Computed values

| formula | symmetry | case | lab value | theory | formation energy from the elements [eV atom⁻¹] |
|---|---|---|---|---|---|
| Ga3AlN4 | Amm2 | - | - | HSE06 | -0.7 |
| SrNbO3 (strontium niobium oxide) | P21/c | - | - | r²SCAN | -2.9 |
| KCuThS3 | Cmcm | - | - | r²SCAN | -1.7 |
| LuV6S8 (lutetium vanadium sulfide) | P2/m | - | - | r²SCAN | -1.4 |
| Sc2WO6 | Pbcn | - | - | r2SCAN+U | -3.2 |
| Ag3ReO6 (silver rhenium oxide) | R-3 | - | - | r²SCAN | -0.7 |
| LiAlC (lithium aluminum carbide) | P4/nmm | no spin | - | r²SCAN | -0.2 |
| AsBr3ClS4Sb3 | P1 | - | - | r2SCAN+rVV10 | -0.5 |
| CoNiAlSi2 (cobalt nickel aluminum silicide) | P3m1 | - | - | r²SCAN | -0.5 |
| Cd4F7NO3 | Pcca | - | - | HSE06+D3 | -1.8 |
| intermetallic Mn4Ni7Sn6 | Im-3m | - | - | r²SCAN | -0.1 |
| Cu2S3Si | Imm2 | - | - | r²SCAN | -0.5 |
| Sb5Se4Ta31 | P4 | - | - | r²SCAN | -0.2 |
| Ge23N32W | R-3m | - | - | r²SCAN | 0.0 |
| Ge31NbSe24Te8 | R3m | - | - | r2SCAN+rVV10 | -0.1 |
| aluminum tantalate (AlTaO4) | C2/m | - | - | r2SCAN+rVV10 | -3.2 |
| CdZn3Te4 (cadmium zinc telluride) | P-43m | - | - | HSEsol | -0.6 |
| Ti21W2O48 (titanium tungsten oxide) | P222 | - | - | r2SCAN+U | -3.2 |
| K2CdH4 (potassium cadmium hydride) | Pnma | - | - | r²SCAN | -0.2 |
| Na2AsSe2S | C2/m | - | - | r2SCAN+rVV10 | -0.8 |
| tin(II) telluride (SnTe) | Pnma | - | SnTe (Fm-3m): formation enthalpy -15.04 kcal/mol | r²SCAN | -0.2 |
| SnV2O6 | C2/m | - | - | r²SCAN | -2.2 |
| Sm2MnScO6 (samarium manganese scandium oxide) | P-1 | - | - | r2SCAN+U | -3.4 |
| HPb7Te7 | P1 | - | - | r2SCAN+rVV10 | -0.4 |